DFT results

Formula	Symmetry	Case	Theory	Remark	Calculated bandgap [eV]
Nb5Ru3	#123	(110)-oriented surface, thickness t = 4.5 Å	HSE	-	0.00
W2ReMoS6Se2	-	isolated sheet	BLYP	-	0.00
Bi5SbS4Te5	#8	isolated sheet, 2L	r2SCAN+D3(BJ)	-	1.16
Sb6S2Te7	C2/m	-	GGA-PBEsol	-	0.00
PdAl2	-	slab model of the (110) surface, ca. 15 Å thick, outermost aluminum exchanged for cadmium	rMGGAC	-	0.00
Pt8PdAl2	#12	(001)-oriented surface, thickness t = 17.8 Å	WC	-	0.00
La3RhZn3SnGe	#174	-	MS-PBEl	-	0.00
Sc2AuAl3	P63/mmc	(10-10) surface, 4.6 Å film	r2SCAN+SOC	-	0.00
ordered Hg2NI0.5Cl0.5	#194	-	DD-RSH-CAM	-	2.60
KRb3Cd2Cl4Br4	Amm2	-	vdW-DF-cx	-	2.83
Mn2Pd6Ag	#12	(100)-oriented surface, thickness t = 8.2 Å	WC	not the ground state	0.00
CaMg3B16	Pm	-	HSE	-	0.58